Calculated properties

HISS predicts that a near-interface H_i at the GaN(1-100)/Si3N4 interface (0.0 Å into the GaN from interface 2, bonded to 1 N at charge +1, bonded to 1 Si at charge -1, Fermi level at the VBM of GaN, against H2 molecules) (remark: one site in one model; its depth differs with its charge; not checked against measurements) has a defect formation energy E_f for q = +1 of -3.14 eV and a defect formation energy E_f for q = -1 of 4.78 eV.
rev-vdW-DF2 gives Zr(CH3C(CH2)CH3)CpCl2 adsorbed on Al-terminated D023-ZrAl3(110) (remark: this method missed its lab check; a bond is so stretched that an adsorbate may be little more than its pieces; some starts fell apart, so it may be short-lived) a formation energy relative to Zr(s), CH4(g), HCl(g) and H2(g) of 3.36 eV.
r2SCAN gives amorphous gallium zinc oxide (1:5 Ga:Zn) with one O replaced by Cl (site average, E_F at the conduction-band edge, referenced to ½Cl2 and ½O2) (remark: a learned potential made the glass; not checked against measurements) an E^f (q = +1) of 1.29 eV.
rev-vdW-DF2 gives COOH on F-precovered Ir(211) (12.8 F/nm²) (1.09 nm² surface supercell) (remark: this method missed its lab check on clean surfaces) a ΔE_f (vs. H2O(g), CH4(g), H2(g)) of 1.06 eV and an adsorption energy difference from the bare surface (positive if weaker) of 0.45 eV.
HSE06 gives N vacancy close to the GaN(0001)/Al2SiO5 interface (0.8 Å into the GaN from interface 2, the N face, (000-1), of GaN against Al2SiO5, at a site bonded to 3 Ga + 1 Si, Fermi level at the VBM of GaN, against N2 molecules) (remark: one site in one model; not checked against measurements) a defect formation energy E_f for q = -1 of 6.59 eV and a defect formation energy E_f for q = -2 of 10.81 eV.
HSE06 predicts that vacant O site near the boundary between non-crystalline ZrO2 and non-crystalline Al2O3 (interface 1, depth 1.9 Å into a-Al2O3, first shell of 3 Al, Fermi energy at the a-ZrO2 VBM, molecular O2 as reference) (remark: one site in one model; includes a wider rearrangement of the stack; not converged with the cell's size; not checked against measurements) has a defect formation energy E_f for q = 0 of 6.21 eV.
optB88-vdW//rev-vdW-DF2 gives SiH3SiH2SiH2 adsorbed on the F-precovered (14.5 nm⁻²), Si-terminated (112) surface of tetragonal MoSi2 (1.24 nm² surface supercell) (remark: the same calculation in rev-vdW-DF2 missed its lab check on clean surfaces; the surface itself rearranges; the layer rearranges into a higher form than its reference, and a lower one may exist; the layer has a lower arrangement that the search missed; may include a further rebuilding of the surface) an E_f (vs. SiH4(g), H2(g)) of -0.12 eV and an adsorption energy difference from the bare surface (positive if weaker) of 0.94 eV.
r2SCAN gives Si_Al near the a-Al2O3/a-InGa3Zn2O8 interface (1.9 Å into the amorphous Al2O3 from interface 2, at a site bonded to 4 O, Fermi level at the VBM of amorphous InGa3Zn2O8, against Si and fcc Al) (remark: one site in one model; not checked against measurements) a defect formation energy E_f for q = +1 of -1.32 eV.
optB88-vdW//rev-vdW-DF2 predicts that Hf(CH3O)(MeCp)2(CH3)(NH3) adsorbed on Hf/N-terminated HfN(100) (remark: the same calculation in rev-vdW-DF2 missed its lab check) has an energy of formation from Hf(s), CH4(g), H2O(g), NH3(g) and H2(g) of 7.56 eV.
r2SCAN gives H_i near the Al2O3/GaAs(001) interface with As termination (1.0 Å into the GaAs from interface 2, the lower As-terminated (001) face of GaAs against Al2O3, bonded to 1 As at charge +1, bonded to 1 As at charge -1, Fermi level at the VBM of GaAs, against H2 molecules) (remark: one site in one model; not checked against measurements) a defect formation energy E_f for q = +1 of -0.67 eV, a defect formation energy E_f for q = 0 of 0.45 eV and a defect formation energy E_f for q = -1 of 0.78 eV.
HISS gives interstitial H near the interface of GeO2 on Ge(001) (5.0 Å into the amorphous GeO2 from interface 1, bonded to 1 O at charge +1, bonded to 1 O at charge -1, Fermi level at the VBM of Ge, against H2 molecules) (remark: one site in one model; its depth differs with its charge; not checked against measurements) a defect formation energy E_f for q = +1 of -0.17 eV.
r2SCAN predicts that the v_Al (q = 0) defect in AuAl2 (space group Fm-3m, cubic) (remark: not checked against measurements) has a formation energy referenced to bulk Al of 1.90 eV.
HISS predicts that O vacancy close to the GaN(0001)/HfO2 interface (a-HfO2/GaN(000-1) N-face, interface 2, 2.1 Å into the a-HfO2, site bonded to 3 Hf, E_F = E_VBM(GaN), O2 molecule reference) (remark: one site in one model; a lower structure may be missing; not checked against measurements) has a defect formation energy E_f for q = +2 of 0.78 eV.
optB88-vdW//rev-vdW-DF2 gives Al(CH3CH(CH2)CH3) adsorbed on Al/Cu-terminated θ-CuAl2(101) (remark: the same calculation in rev-vdW-DF2 missed its lab check) an E_form (ref. Al(s), CH4(g), H2(g)) of 1.92 eV.
HISS gives an In vacancy near the interface of Al2O3 on cation-terminated In0.5Ga0.5As(001) (0.3 Å into the In0.5Ga0.5As from interface 2, the lower cation-terminated (001) face of In0.5Ga0.5As against Al2O3, at a site bonded to 2 As + 3 O, Fermi level at the VBM of In0.5Ga0.5As, against tetragonal In) (remark: one site in one model; includes a wider rearrangement of the stack; a hybrid's energy for a metal is a doubtful reference; not checked against measurements) a defect formation energy E_f for q = +2 of 2.97 eV, a defect formation energy E_f for q = -2 of 4.99 eV and a defect formation energy E_f for q = -3 of 5.99 eV.
r2SCAN gives an O vacancy near the interface of HfO2/SiO2 on Si(001) (model 2) (2.0 Å into the amorphous HfO2 from interface 3, the second interface of SiO2 with HfO2, at a site bonded to 3 Hf, Fermi level at the VBM of Si, against O2 molecules) (remark: one site in one model; a nearby site is lower; a lower state of another sort isn't counted; not checked against measurements) a defect formation energy E_f for q = +1 of 6.27 eV.